{"formula": "Ta2V", "sg": "P4/nmm, tetragonal", "xc": "r2SCAN", "minimum optical phonon frequency ω_min at the Γ point (imaginary modes negative) [cm^-1]": 53.44}
{"formula": "K2HfCl2I4", "sg": "C2/m, monoclinic", "xc": "r2SCAN", "average ε_∞": 3.494, "static refractive index n(0) averaged over directions": 1.869}